DFT results

An O atom (bonded to 3 Ga and 1 Zn; 3.21 Å from the defect) at an O vacancy (charge 0; the missing O was bonded to 1 Ga and 3 Zn; nearest metals Ga at 1.6 Å, Zn at 1.8 Å, Zn at 1.8 Å, Zn at 3.1 Å and Ga at 3.4 Å) in a-InGaZnO4 obtained at a quenching rate of 3 K ps⁻¹ was studied in DFT-r2SCAN (remark: not checked against measurements; a learned potential made the glass; with the core hole its sign may differ), where its initial-state oxygen 1s core-electron binding energy minus its mean value in the film without defects equals 0.47 eV and its initial-state O 1s core-level binding energy shift relative to the same atom in the defect-free structure equals -0.09 eV.
Within DFT-r2SCAN, an O atom (neighbours Ga at 1.82 Å (which has 4 O), Ga at 1.89 Å (4 O), Ga at 2.11 Å (5 O); 2.31 Å from the defect) at an O vacancy (charge +2; the missing O was bonded to 4 Ga; nearest metals Ga at 2.1 Å, Ga at 2.2 Å, Ga at 2.3 Å, Ga at 2.4 Å and Ga at 3.3 Å) in amorphous Ga2O3 (remark: not checked against measurements; a learned potential made the glass; without the cell's charged background, about 0.2 eV higher per unit of positive charge; with the core hole its sign may differ) is found to have an initial-state oxygen 1s core-electron binding energy minus its mean value in the film without defects of 0.58 eV and an initial-state O 1s core-level binding energy shift relative to the same atom in the defect-free structure of 0.73 eV.